Calculated properties

| Formula | Space group | System | Functional | Remark | Result |
|---|---|---|---|---|---|
| tungsten carbide (W$_2$C) | P-31m | V_C–H complex, lowest-energy C site, H coordinated by 6 W, vacancy formation energy included, H referenced to H$_2$ gas and C to the pure element | RPBE on rescaled r2SCAN geometries | not checked against measurements | energy of solution ΔE$_{sol}$ (ZPE not included) 0.33 eV; dissolution energy with r2SCAN zero-point correction 0.35 eV |
| Ti2CN | I41/amd | Ru on C's site, an ordered alloy | RPBE on r2SCAN geometries | not checked against measurements | dissolution energy of Ru with bulk Ru and diamond as reference states 6.26 eV |
| zirconium boride (ZrB$_2$) | P6/mmm | W$_{\mathrm{i}}$ defect | optB86b-vdW on r2SCAN geometries | not checked against measurements; may not be converged with the cell's size; it pushes an atom of B off its site | solution energy of W relative to bulk W 12.44 eV |
| a-Si:H with 10 at.% H (H$_{12}$Si$_{108}$ model) | - | one Ne atom, most stable site in a single supercell, center 2.24 Å from the nearest unperturbed host atom, shortest guest–host distance d(Ne–H) = 2.36 Å | r2SCAN on r2SCAN+rVV10 geometries | not checked against measurements; a learned potential made the glass | gas insertion energy E$_{ins}$ (w.r.t. the free gas, negative for binding) 0.04 eV |